Calculated properties

DFT-r2SCAN predicts that the complex formed by interstitial oxygen and boron on the silicon site (Oᵢ–B_Si) in 4H-SiC (space group P6₃mc) (4H polytype, charge -1, Cs symmetry, local vibrational mode: the 3rd highest of 5) (remark: may lie within the host's longitudinal optical band) has a ν_harm of 988 cm^-1, a mode wavenumber in the harmonic approximation (defect B as B-10 rather than B-11) of 1005 cm^-1, an ω_harm (¹⁶O→¹⁸O at defect O) of 985 cm^-1 and a wavenumber ν̃ in the harmonic approximation (C-13 rather than C-12 at a site 1.42 Å away from the defect's O) of 979 cm^-1.

DFT-HSE06 gives the complex formed by sulfur on the nitrogen site and beryllium on the aluminum site (SN–BeAl) in wurtzite AlN (ground-state structure at each charge state q) (remark: not checked against measurements) a relaxation volume ΔV_rel of the +1 charge state, Fermi energy at the valence band edge of 9.6 Å^3, a charge-state +1 relaxation volume, Fermi level pinned to the conduction band edge of 16.6 Å^3, a dE_f/dε_∥ ((001) biaxial strain, tension positive, charge state +1, EF = E_VBM) of -92 meV/%, a strain derivative of the defect formation energy for uniaxial stress along [100] (tensile strain positive), charge state +1, EF at the VBM, minimum over defect orientations of -44 meV/% and an upper limit over orientations of the formation energy vs. tensile strain slope, uniaxial stress along [100], charge +1, Fermi energy at the valence band edge of -10 meV/%.

DFT-HSE06 predicts that niobium on the magnesium site (NbMg) in rock-salt MgO (net spin moment: 0 μB for charge +3, 1 μB for charge +2) (remark: such values missed their lab check) has a FWHM at 0 K of the luminescence from hole capture by a centre of charge +2 of 0.73 eV.

DFT-r2SCAN gives the complex of substitutional W_Mo with off-centre F_Mo in Mo (space group Im-3m) (108-site supercell, pair separation 4.17 Å, lattice-site separation 3.15 Å, no common host neighbors, F coordinated by 5 Mo) a d_min(F-Mo) of 2.18 Å and a displacement of F from the ideal lattice site of 1.05 Å.

harmonic transition-state theory on RPBE//rev-vdW-DF2 predicts that the reaction Cu(hfac)(cod)* → Cu(cyclo[CCH2CH2CHCHCH2CH2CH])(hfac)* + H* on Al-terminated θ-CuAl2(001) precovered with 3.8 CH3 per nm² (1.83 nm² cell, cod: 1,5-cyclooctadiene, hfac: hexafluoroacetylacetonate) (remark: the surface itself rearranges; a bond is so stretched that an adsorbate may be little more than its pieces; an adsorbed state may be short-lived; it may split as it lands; the search may have missed a lower arrangement of the layer; the barrier may be too low, as DFT didn't follow the whole path; may be too fast, as any rise to the separated fragments isn't counted) has a 200 °C forward rate constant, log10(k/s⁻¹) of -3.3, a 300 °C forward rate constant, log10(k/s⁻¹) of -0.6 and a 400 °C forward rate constant, log10(k/s⁻¹) of 1.4.

r2SCAN+rVV10 on rev-vdW-DF2 geometries gives an ordered monolayer of C6H6O (R-OH → RO* + H*, R = phenyl, H* on a surface anion) on clean wurtzite ZnO(10-10) slab (3.98 molecules/nm², 2 per cell) (remark: not checked against measurements) a ΔE_rxn per molecule (vs uncoated surface + gas, negative if favourable) of -2.01 eV.

r2SCAN+rVV10//rev-vdW-DF2 predicts that HCHO adsorbed on the Ru(0001) surface precovered with 5.9 × 10^14 Cl atoms/cm² (simulation cell of 1.02 nm² in the surface plane) (remark: the same calculation in rev-vdW-DF2 missed its lab check on clean surfaces) has a binding energy to the surface (negative if bound) of -0.99 eV and a shift in adsorption energy vs. the clean surface (positive if weaker) of 0.61 eV.

PBEsol on r2SCAN geometries gives La migration by the vacancy mechanism in OsAl (space group Pm-3m) (starting from La on Os's site and a vacancy of Os, whose lowest pair has La moved to Al's site) (remark: not checked against measurements; the host rearranges differently round the pair and the lone vacancy) a solute–vacancy binding energy (positive = attractive) of 0.53 eV.

r2SCAN+rVV10 predicts that SiMe4 adsorbed on bare Cu(100) (coverage 0.99 × 10¹⁴ cm⁻², molecular state) (remark: this method missed its lab check) has a ΔE_ads (negative means binding) of -0.50 eV.

r2SCAN-D4//ωB97X-D3(BJ) predicts that the reactant complex (RC) for the abstraction IrCl(CO)₃(g) + SiCl₃(g) → Ir(CO)₃(g) + SiCl₄(g) (doublet state) (remark: not checked against measurements; strong spin-orbit coupling is left out) has an enthalpy change from the free reactants at 298 K of -155.8 kJ/mol.

rev-vdW-DF2//r2SCAN+rVV10 predicts that the etch step (*N)(*O)2Si(NH2) + HF(g) + NH3(g) → (*O)2SiF(NH2) + *NH + NH3(g) (HF breaking the Si-N back bond, with NH3 as the proton's relay) on a-Si₂N₂O slab carrying 1.7 NH₂, 3.4 OH and 3.4 NH per nm² of surface (fourfold-coordinated Si, initially 1.63/1.64 Å from its O neighbors and 1.71/1.72 Å from its N neighbors, 1.72 Å bond dissociates, 1.18 nm² simulation cell) (remark: not checked against measurements; one patch of a glass that a learned potential made; one site of one small amorphous model; the surface is metastable, as it has a lower form) has a ΔE_rxn (separated reactants → separated products, best site found) of -0.53 eV.

DFT-HSE06 predicts that the complex formed by magnesium on the zirconium site and chlorine on the oxygen site (MgZr–ClO) in monoclinic ZrO₂ (charge -2, spin 1/2, on the O site with 3 Zr at a mean 2.09 Å, about C1 symmetry, nucleus: Zr with 7 O at 2.04 to 2.30 Å, 5.63 Å from the atom with the most spin) (remark: not checked against measurements) has a CQ(⁹¹Zr) of -24.7 MHz and an electric field gradient asymmetry parameter of 0.10.

DD-r2SCAN gives the complex formed by phosphorus on the silicon site and phosphorus on the silicon site (PSi–PSi) in alpha-quartz SiO₂ (space group P3₂21) (net spin moment: 1 μB for charge +1, 0 μB for charge 0) (remark: one charge is never the lowest (negative U); such values missed their lab check) a vertical emission energy for recombination of a conduction band electron with the defect in charge state +1 of 2.39 eV, a Franck-Condon photoionization energy for electron release from charge 0 of 7.34 eV, a vertical emission energy for radiative capture of a hole by the defect in charge state 0 of 3.24 eV and an E_opt (vertical), hole photoionization to the valence band from charge +1 of 8.19 eV.

DD-PBE0 on HSE06 geometries predicts that the complex formed by interstitial hydrogen and magnesium on the titanium site (Hᵢ–Mg_Ti) in rutile (TiO₂) (charge 0, spin 1/2, about C1 symmetry, nucleus: O with 3 Ti at 1.95 to 1.97 Å, 2.73 Å from the atom with the most spin) (remark: this charge is never the stable one) has a ¹⁷O hyperfine coupling (Axx + Ayy + Azz)/3 of -6.54 MHz, a ¹⁷O anisotropic HFCC A_aniso (A∥ = A_iso + 2A_aniso) of -6.15 MHz, a ¹⁷O NQCC of 1.60 MHz and a site spin magnetisation (Voronoi-cell integration) of 0.035 electrons.

ωB97X-D3(BJ) gives gaseous PdCpH (name: (cyclopentadienyl)hydridopalladium) a smallest palladium–carbon internuclear separation (central atom to ligand) of 2.097 Å, a longest Pd–C distance from the central atom to a ligand of 2.580 Å, a centre-to-ligand Pd–H distance of 1.532 Å and a Cp–Pd–H bond angle of 126 degrees.

r2SCAN-D4/SMD//B3LYP-D4 predicts that the aqueous cleavage of the Ge-O bond of Ge(GeH3)2(OH)-OGeH3 (a cluster model of germanium's native oxide) by F⁻ (associative attack at 1 molar etchant, with 3 more water molecules included explicitly) (remark: this method missed its lab check) has a ΔG of the reactant complex vs. separated reactants (25 °C) of 20.8 kJ/mol, a ΔG‡(TS1) vs. separated reactants (Ge–F formation, 25 °C) of 45.0 kJ/mol, a free energy of the adduct intermediate relative to the isolated reactants at 25 °C of 35.5 kJ/mol, a ΔG(TS2, Ge–O cleavage + H transfer) vs. separated reactants at 25 °C of 65.3 kJ/mol and a Gibbs free energy of the product complex relative to the separated reactants at 25 °C of 49.5 kJ/mol.

DFT-HSE06 predicts that the complex formed by tellurium on the arsenic site and antisite gallium on the arsenic sublattice (TeAs–GaAs) in ZB GaAs (ground-state structure at each charge state q) has a lowest principal value of the force dipole tensor at defect charge q = 0 (positive when it dilates the crystal) of 4.1 eV, an intermediate eigenvalue of the elastic dipole tensor in charge state 0 (positive for lattice expansion) of 9.7 eV and a largest principal value of the elastic dipole tensor in charge state 0 (positive for lattice expansion) of 10.1 eV.

G0W0@ωB97X-D3(BJ)//ωB97X-D3(BJ) predicts that gaseous GeCl2I (name: dichloroiodogermyl radical) (remark: not checked against measurements) has a BE of occupied level 13 (levels counted from the highest, degeneracies grouped) of 17.7 eV, a BE of occupied level 14 (levels counted from the highest, degeneracies grouped) of 21.9 eV, a BE of occupied level 15 (levels counted from the highest, degeneracies grouped) of 25.1 eV and a BE of occupied level 16 (levels counted from the highest, degeneracies grouped) of 25.8 eV.

collision-limit rate theory on ωB97M-V//ωB97X-D3(BJ) gives the metathesis reaction TiH₃Cl + BH₃ → TiH₄ + BH₂Cl in the gas phase (remark: not checked against measurements; no saddle was found, and the real rate may be far lower; the pair may be trapped as a complex) a log10 of the upper-bound bimolecular rate constant in cm³/(molecule·s) at 100 °C (high-pressure limit) of -24.9, a log10 of the upper-bound bimolecular rate constant in cm³/(molecule·s) at 200 °C (high-pressure limit) of -21.6, a log10 of the upper-bound bimolecular rate constant in cm³/(molecule·s) at 300 °C (high-pressure limit) of -19.4 and a log10 of the upper-bound bimolecular rate constant in cm³/(molecule·s) at 400 °C (high-pressure limit) of -17.9.

HSE06 on r2SCAN geometries predicts that an O atom (of a hydroxyl; neighbours Zn at 2.07 Å (which has 4 O), In at 2.17 Å (5 O), Zn at 2.21 Å (4 O); H at 0.974 Å; 0.97 Å from the defect) at an O vacancy holding two H (charge +2; as one H on metal and a hydroxyl; the missing O was bonded to 2 In and 2 Zn; nearest metals In at 2.1 Å, Zn at 2.1 Å, Zn at 2.4 Å, In at 2.8 Å and Zn at 3.0 Å) in amorphous In-Zn-O with In:Zn = 1:2 (remark: such values missed their lab check; a learned potential made the glass) has a nuclear quadrupole coupling constant C_Q of ¹⁷O of -6.20 MHz and a quadrupolar asymmetry parameter ηQ of 0.15.

r2SCAN+rVV10 predicts that the band of the symmetric Si-H stretch of SiH3 bonded to Ge (one mode per cell) at the reacting site after the step SiH3Cl(g) → SiH3* + Cl* (at neighbouring atoms of two dimers in one row (bare Ge and bare Ge)) on Si(001)-(2×1):H surface (termination intact outside the sites involved) (lateral cell size 2.4 nm²) (remark: not checked against measurements; the product may have lower forms) has a per-cell infrared absorption intensity for light polarized normal to the surface of 20 km/mol.

HSE06 on r2SCAN+rVV10 geometries predicts that B1-phase GaN with Ca occupying 12.5% and Ge occupying 12.5% of cation sites (fully relaxed Ga₃₆Ca₆Ge₆N₄₈ supercell, one special quasi-random structure) (remark: not checked against measurements) has a valence-band maximum relative to that of the wurtzite phase, aligned at the anions of -0.17 eV and a CBO with respect to the wurtzite phase (anion-aligned, positive if higher than in wurtzite) of -0.15 eV.

HSE06 on r2SCAN geometries gives an In atom (bonded to 4 O; to 5 O without the defect; 2.88 Å from the defect) at an O vacancy (charge +2; the missing O was bonded to 1 In, 1 Ga and 1 Zn; nearest metals Zn at 2.4 Å, Ga at 2.8 Å, In at 2.9 Å, Ga at 3.1 Å and Ga at 3.2 Å) in In-Ga-Zn oxide (amorphous, 1:2:1 metal atomic ratio) (remark: such values missed their lab check, which had only other elements; a learned potential made the glass; the sign means little, as η is near 1) a ¹¹⁵In NQCC (C_Q) of -205 MHz.

r2SCAN+rVV10 predicts that the band of the O-H stretch of weakly hydrogen-bonded OH bonded to three La (the lower in wavenumber of 2 such; one mode per cell) at the reacting site after the step O-H* + HfCl4 → O-HfCl3* + HCl on hydroxylated hexagonal La2O3(0001), with 10.0 OH per nm² (1.2 nm² cell) (remark: not checked against measurements; one of several forms of this termination; the product may have lower forms) has a per-cell infrared absorption intensity for light polarized normal to the surface of 25 km/mol.

DFT-r2SCAN predicts that an O atom (bonded to 2 Ga and 1 Zn; 3.41 Å from the defect) at an O vacancy (charge +2; the missing O was bonded to 4 Zn; nearest metals Zn at 1.8 Å, Zn at 2.1 Å, Zn at 2.4 Å, Zn at 2.5 Å and Ga at 3.0 Å) in amorphous Ga-Zn-O with Ga:Zn = 1:1 (remark: not checked against measurements; a learned potential made the glass; without the cell's charged background, about 0.2 eV higher per unit of positive charge; with the core hole its sign may differ) has an initial-state oxygen 1s core-electron binding energy minus its mean value in the film without defects of 0.48 eV and an O 1s binding energy shift without final-state effects, relative to the same atom in the absence of the defect of -0.21 eV.

DFT-HSE06 gives the complex formed by tantalum on the hafnium site and nitrogen on the oxygen site (TaHf–NO) in ordered Hf₀.₅Zr₀.₅O₂ (space group Pc) (polar orthorhombic phase, Hf and Zr in alternate (001) planes, charge -1, spin 1/2, on the O site with 2 Hf and 2 Zr at a mean 2.19 Å, about C1 symmetry, nucleus: Hf with 7 O at 2.03 to 2.29 Å, 3.82 Å from the atom with the most spin) (remark: hardly checked against measurements for such a metal; the isotropic part lacks core polarization) a principal component of A(¹⁷⁷Hf) with the smallest absolute value of 2.68 MHz, a ¹⁷⁷Hf principal hyperfine coupling constant (middle by magnitude) of 2.72 MHz and a largest-magnitude principal value of the ¹⁷⁷Hf hyperfine tensor of 4.01 MHz.

RPBE//rev-vdW-DF2 gives the reaction Mo((CH3)3CN)2(N(CH3)2)2(NH3)* → Mo((CH3)3CN)2(N(CH3)2)2(NH2)* + H* on Mo/N-terminated β-Mo2N(001) (remark: the program warned about an electronic state; a much lower path may exist) an Ea from the adsorbed reactant of 1.79 eV.

rev-vdW-DF2 gives Ir(111) precovered with 5.6 NH/nm² and bearing adsorbed Ir(C₂H₄)₂(acac) (1.61 nm² cell, acac: acetylacetonate) (remark: the layer has a lower arrangement that the search missed; the search may have missed a lower arrangement of the layer) a length of the longest C-O bond within the adsorbed species of 1.44 Å.

r2SCAN with a full core hole predicts that an O atom (neighbours Ga at 1.83 Å (which has 4 O), Ga at 1.87 Å (4 O), Ga at 1.89 Å (5 O)) in amorphous Ga-Zn-O with Ga:Zn = 5:1 (quenched structure 8, no defects, broadening of 1 eV, energy axis shifted so the ZnO peak matches experiment) (remark: such values missed their lab check; a learned potential made the glass) has an O K-edge absorption threshold (taken at a cross-section of 0.25 Mb) of 533.51 eV, a centre of gravity of the oxygen K-edge X-ray absorption spectrum over 528–548 eV of 538.86 eV, an oxygen K-edge absorption peak energy (1st of 2 peaks) of 535.7 eV and an energy of the 2nd of 2 peaks in the O K-edge XANES of 545.9 eV.

rev-vdW-DF2 gives RhH(CO)₄(ads) → Rh(CO)₄(ads) + H(ads) on Rh(111) at a CO precoverage of 7.9 nm⁻² (simulation cell of 1.01 nm² in the surface plane) (remark: this method missed its lab check on clean surfaces' barriers; only an estimate, as no saddle converged) a transition-state energy referenced to the vapor-phase reactant of -2.43 eV.

DFT-PBEsol gives the band of the symmetric C-H stretch of CH2 bonded to C and Si (one mode per cell) at the reacting site after the step O-H* + Si(nPr)Cl3 → O-Si(nPr)Cl2* + HCl on hydroxylated monoclinic HfO₂(-111) slab carrying 2.3 bridging and 2.3 terminal OH groups per square nanometer (lateral cell size 1.3 nm²) (remark: not checked against measurements; the product may have lower forms; rough, from few k-points) an in-plane infrared intensity Ix + Iy per cell of 2.8 km/mol.

PBEsol on HSE06 geometries gives iridium on the gallium site (IrGa) in InGaZnO₄ (space group P2/m) (Ga and Zn ordered in rows, charge 0, spin 1, about Cs symmetry, nucleus: In with 6 O at 2.15 to 2.23 Å, 3.65 Å from the atom with the most spin, mean of 2 alike) a quadrupolar coupling constant CQ of ¹¹⁵In of 151 MHz and a site spin magnetisation (Voronoi-cell integration) of 0.001 electrons.